Computed values

According to HSE06, Al on Hf's site next to Si on Hf's site in HfO2 (space group Pca21) (charge 0, spin 1/2, about C1 symmetry, nucleus: O with 1 Si at 1.67 Å and 2 Hf at 2.22 to 2.33 Å, 2.67 Å from the atom with the most spin) (remark: a lower, rearranged state exists; the electron may be partly the host's own) has a smallest-magnitude principal value of the ¹⁷O hyperfine tensor of 1.01 MHz, a ¹⁷O HFC principal value Aii (second largest in magnitude) of 1.13 MHz, a ¹⁷O HFC principal value Aii (greatest in magnitude) of -9.12 MHz and a core correction A1c to the ¹⁷O Fermi-contact hyperfine coupling of 2.49 MHz.